| Crystal | Symmetry | System | Method | Remark | Result |
|---|---|---|---|---|---|
| F_O defect in a-In-Ga-Zn-O with a cation ratio of In:Ga:Zn = 1:1:4 | - | site-averaged, Fermi level at the conduction band minimum (n-type limit), ½F2 and ½O2 references | HISS | a learned potential made the glass; not checked against measurements | formation energy (charge +1) -0.44 eV |
| tantalum impurity at the CSL Σ7 (21-30)[0001] symmetric tilt boundary in close-packed hexagonal ruthenium | - | substitutional at a Ru site 0.8 Å from the GB plane, one solute per 0.61 nm² | r2SCAN meta-GGA | this method missed its lab check | segregation energy from a substitutional site in bulk Ru (negative if bound) -0.56 eV |
| 4H-carborundum | - | Mo replacing Si (Mo(Si)), 4H, Si(k) site, q = +2 | DFT (PBEsol) | from a small supercell, whose images affect the defect strongly | distance from Mo to C (the 4 nearest C) 1.95 Å; stretching force constant between Mo and C (the 4 nearest C) 16.0 eV/Å² |
| single-layer SnS with the SnS structure | - | at +1% biaxial strain, in a form with the cell's two metals shifted opposite ways, on the polar form's lattice | r²SCAN+rVV10 | not checked against measurements | energy relative to the polar form 81.90 meV per 4-atom cell |
| zinc-blende GeSi | - | P in an interstitial position (P(i)), modeled as ordered, q = +1 defects at 1E20/cm³, no phonon scattering by electrons or holes | r²SCAN + T-matrix and Boltzmann transport | this method missed its lab check on dopants that give free carriers; the real, disordered material conducts heat much less well; rough, as an atom is too loosely held to be harmonic | lattice thermal conductivity at 200 K 74.8 W/(m K); lattice thermal conductivity at 400 K 41.9 W/(m K); lattice thermal conductivity at 600 K 31.2 W/(m K) |
| pre-reactive complex for the silylation reaction Ni(CH2CHCH2)2 + Si2H6 → Ni(CH2CHCH2)(SiH3) + SiH3CH2CHCH2 in the gas phase | - | 2S+1 = 1 | ωB97X-D3(BJ) | - | entropy at 298 K and 1 bar relative to the separated reactants -175.1 J/(mol K); Ni-Si distance (additional bond between the two reactants) 2.23 Å; Ni-Si Mayer bond order (additional bond between the two reactants) 0.68; C-Si distance (additional bond between the two reactants) 2.66 Å; C-Si Mayer bond order (additional bond between the two reactants) 0.24; total Hirshfeld charge on the first reactant's atoms 0.16 e |
| bare Mo(110) surface | - | surface Mo atom (bonded to 10 Mo, and to 3 C of the adsorbate; level with the adsorbate-free surface's top heavy atom) beside intact adsorbed PhSH, adsorbate coverage of 0.89 per nm² | r²SCAN on r²SCAN+rVV10 geometries | at best metastable, as a reacted form is lower | Bader charge of Mo (ground state) 0.31 e; Bader charge of Mo (with the core hole, counting its charge) -0.15 e |
| gas-phase formation of AlHF2 and SiH3SiH2F from AlF3 and Si2H6 via ligand exchange | - | - | ωB97M-V//ωB97X-D3(BJ) | - | Eckart tunneling factor at the highest transition state (100 °C) 1; Eckart tunneling factor at the highest transition state (200 °C) 1; Eckart tunneling factor at the highest transition state (300 °C) 1; Eckart tunneling factor at the highest transition state (400 °C) 1 |
| gaseous ZnEt2(SMe2) | - | name: (dimethyl sulfide)diethylzinc | PBE0-D3(BJ)//ωB97X-D3(BJ) | not checked against measurements; more diffuse functions might bind the anion more; the ion is at best metastable | anion vertical detachment energy (the anion is in loosely held pieces) 0.24 eV |
| parallel bilayer of CdI2-type ZnCl2 on H-MoTe2 in AbA CaB stacking | - | bottom-up stacking notation, uppercase anions, strained into a commensurate 1×1 cell | r²SCAN+rVV10 | not checked against measurements; rough, as the fitted sliding curve is poor | interlayer shear mode of rigid layers 12.5 cm-1 |
| amorphous indium gallium zinc oxide with an atomic ratio of In:Ga:Zn = 2:3:1 | - | O atom (bonded to 2 Ga and 1 Zn at 1.85 to 1.97 Å), quenched structure 1, no defects | HSE06 on r²SCAN geometries | such values missed their lab check; a learned potential made the glass | quadrupole coupling C_Q of ¹⁷O 5.64 MHz |
| gas-phase formation of NbHF4 and BH2F from NbF5 and BH3 via ligand exchange | - | - | ωB97X-D3(BJ) | - | reaction entropy at 298 K and 1 bar 23.8 J/(mol K); zero-point contribution to the reaction enthalpy 4.2 kJ/mol |
| clean C54-TiSi2(001) | - | reaction Ru(chd)(CO)3 → Ru(CO)3* + chd* (with further changes of bonds; Ru(chd)(CO)3 = tricarbonyl(1,3-cyclohexadiene)ruthenium), in-plane cell area 1.57 nm² | rev-vdW-DF2//r²SCAN+rVV10 | r2SCAN+rVV10 missed its lab check on barriers; a lower path may exist; other bonds change too; the slab has a lower form | transition-state energy (relative to the separated reactants) -2.27 eV |
| Ce-doped polar orthorhombic Hf0.25Zr0.75O2 (Pca2₁) with Ce on 6.25% of cation sites | - | stress-free, one SQS (Zr23Hf7Ce2O64), homogeneous switching, polar layers become spacers and spacers become polar | r²SCAN+rVV10 | the band's highest image may be no saddle; another path to the same state is lower | volume per cation site (at the transition state) 37.10 Å³; calculated band gap (at the transition state) 2.51 eV |
| formation of [CuI(H2O)4]⁺ from [Cu(H2O)6]²⁺ and I⁻ in aqueous solution with release of 2 H2O | - | - | PBE0-D3(BJ)/SMD//B3LYP-D4 with 12 explicit outer waters | the same calculation in ωB97M-V/SMD missed its lab check; the method's mean absolute error on like measurements is 2.2 log units | log10 of the binding constant at 25 °C 3.2 |
| MoN | Pnma | Ru on Mo's site | RPBE on r²SCAN geometries | not checked against measurements; the perfect host can distort, which makes this less sure | solution energy (against bulk Ru and bulk Mo) 1.80 eV |
| reaction step ScBr3* + Al(N(CH3)2)2* → ScBr2* + Al(N(CH3)2)2Br* on Al3Sc(111) with both Al and Sc in the terminating layer | - | - | RPBE//rev-vdW-DF2 | the top lies below the separated reactants or products | activation barrier from the separately adsorbed reactants 0.92 eV |
| gallium- and lutetium-codoped wurtzite AlN, with 8.33% and 8.33% of cation sites occupied, respectively | - | fully relaxed Al40Ga4Lu4N48 supercell, one special quasi-random structure | r²SCAN+rVV10 | - | effective coordination number of N 3.9; mean bond length of N 1.910 Å |
| aqueous [Cd(SO4)(H2O)5] | - | octahedral, singlet, ligand bound by 1 sulfuryl O; ligand, in any protonation state: sulfate | ωB97M-V/SMD//B3LYP-D4 with no outer waters | - | HOMO energy -9.841 eV; LUMO energy (may be a diffuse state) 0.380 eV; continuum solvation energy -339.1 kJ/mol; dipole moment 26.02 D |
| In3AlAs4 | P-43m | interstitial Ti, an ordered alloy | HSE06 hybrid DFT | - | distance from the Ti atom to its nearest neighbour, As (charge +2) 2.57 Å |
| amorphous InGaZnO4 (cooled at 3 K/ps) | - | Ga atom (neighbours O at 1.87, 1.90 and 1.92 Å; H at 1.53 Å; nearest metal Ga at 2.96 Å; 1.53 Å from the defect) at an O vacancy holding one H (charge -1; as H on metal; the missing O was bonded to 3 Ga; nearest metals Ga at 1.9 Å, Ga at 2.4 Å, Ga at 2.5 Å, Ga at 2.7 Å and Zn at 3.4 Å) | LAK on r²SCAN geometries | such values missed their lab check; a learned potential made the glass; it may ionize in a larger cell; metals trap two of the electrons, and in HSE06 such forms are almost never as stable as charge +1 | quadrupole coupling C_Q of ⁷¹Ga -31.1 MHz; field-gradient asymmetry η 0.15 |
| Ge4Se3S | P-1, #2 | F replacing Se (F(Se)), chemically ordered alloy, 2i position with 3 germanium neighbours averaging 2.57 Å away, growth most favourable to incorporation there, fluorine and selenium chemical potentials of -3.34 and -0.48 eV with respect to their elemental values | r²SCAN+rVV10 with HSE06 band edges | not checked against measurements | formation energy with Fermi level at valence band top (charge +1) 0.62 eV; formation energy with Fermi level at valence band top (charge 0) 1.62 eV; formation energy with Fermi level at valence band top (charge -1) 2.29 eV; formation energy with Fermi level in mid gap 1.34 eV |
| a-TiO2 slab with 4.1 surface OH per nm² | - | reaction Ru(tmm)(CO)3 → Ru(tmm)(CO)2* + CO (Ru(tmm)(CO)3 = tricarbonyl(trimethylenemethane)ruthenium) at a full inhibitor layer of acetylacetone (enol) (bound by Hacac + OH* → C5H7O2* + H2O; 2.0 per nm²), less one molecule per cell,, 1.46 nm² supercell, gas pressure 10 Pa | transition-state theory on optB88-vdW//r²SCAN+rVV10 | not checked against measurements; from a constrained structure, not a true saddle; one patch of a glass that a learned potential made; with estimated vibrations | Arrhenius activation energy of the reaction from the adsorbed state (250 °C) 1.81 eV; log10 of the rate constant of the reaction from the adsorbed state in s⁻¹ (250 °C) -4.7; log10 of the reverse rate constant in s⁻¹ (250 °C) 6.2; log10 of the reaction probability per collision (250 °C) -14.0 |
| PtAl | P213, #198 | Pt interstitial (Pt(i)) | RPBE | the same calculation in r2SCAN missed its lab check on diffusion in compounds | migration barrier 0.88 eV; activation energy of diffusion, formation plus migration (stoichiometric crystal at 300 °C) 4.57 eV |
| non-crystalline In-Zn oxide of metal composition In:Zn = 1:3 | - | O atom (bonded to 4 Zn; 3.04 Å from the defect) at interstitial H (charge -1; as H on metal; nearest metals Zn at 1.6 Å, Zn at 1.7 Å, Zn at 2.6 Å, Zn at 2.6 Å and Zn at 2.8 Å) | r2SCAN meta-GGA | not checked against measurements; a learned potential made the glass; usually not the lowest form at this charge; includes a lasting rearrangement of the glass; without the cell's charged background, about 0.2 eV higher per unit of positive charge; with the core hole its sign may differ | initial-state O 1s binding-energy shift (relative to its element's mean in the defect-free film) -0.12 eV; initial-state O 1s binding-energy shift (relative to the same atom without the defect) -0.07 eV |
| Br atom elimination from GaH2Br upon gas-phase electron capture to leave the GaH2⁻ anion | - | - | CCSD(T)//ωB97X-D3(BJ) | not checked against measurements | thermochemical threshold energy at 0 K 2.77 eV |
| NiCl2(10-14) surface | - | reaction Ni(HCOO)* + Cl* + HCOOH(g) → Ni(HCOO)2* + HCl(g) at a top Ni atom (originally bonded to 5 Cl), 1.44 nm² slab cell | r²SCAN+rVV10 | not checked against measurements | reaction energy of the ligand's uptake 0.30 eV |
| reaction Ta(N(CH3)2)(NH)* → Ta(HN(CH3)2)N* on N-terminated ε-TaN(10-11) | - | - | r²SCAN+rVV10//rev-vdW-DF2 | the same calculation in rev-vdW-DF2 missed its lab check | activation barrier from the adsorbed reactant 1.77 eV |
| amorphous indium gallium zinc oxide with an atomic ratio of In:Ga:Zn = 4:2:3 | - | Zn atom (neighbours O at 1.93, 2.03, 2.31 and 2.31 Å; H at 1.61 Å; nearest metal In at 3.16 Å; 1.61 Å from the defect) at an O vacancy holding one H (charge -1; as H on metal; the missing O was bonded to 3 In and 1 Zn; nearest metals In at 1.9 Å, In at 2.2 Å, In at 2.2 Å, In at 2.4 Å and Zn at 2.9 Å) | HSE06 on r²SCAN geometries | such values missed their lab check; a learned potential made the glass; it may ionize in a larger cell; metals trap two of the electrons, and in HSE06 such forms are almost never as stable as charge +1 | quadrupole coupling C_Q of ⁶⁷Zn 26.4 MHz; field-gradient asymmetry η 0.23 |
| bare Rh(111) surface | - | N atom (in C6H18N3Si; bonded to 2 C and Si, and to Rh of the surface; one of 2 alike) of reacted SiH(NMe2)3 (split into C6H18N3Si (on Rh) and H (on Rh)), adsorbate coverage of 1.01 per nm² | r²SCAN ΔSCF on r²SCAN+rVV10 geometries | its lab check passed, but had no case like this; other products may be lower | core-level N 1s binding energy (from the Fermi level, calibrated to one measured line) 398.98 eV |
| prereaction complex for gas-phase formation of Ru(CH2CHCHCH2)(SiH3)2(CO)2 from Ru(CH2CHCHCH2)(CO)2 and Si2H6 by oxidative addition (OA) | - | 2S+1 = 1 | r²SCAN-D4//ωB97X-D3(BJ) | not checked against measurements | enthalpy at 298 K relative to the separated reactants -113.9 kJ/mol |
| rutile TiO2 with 2 Al for Ti and 1 O vacancy in 16 formula units | - | lowest arrangement found, (110) film strained 50% of the way to the lattice of IrO2, space group Cm | r²SCAN+rVV10 | not checked against measurements; the rutile cell can't hold a distortion that may lower it; for one orientation of the dopants | share of O in the valence band edge 0.99; share of Ti in the conduction band edge 0.94; share of O in the conduction band edge 0.05 |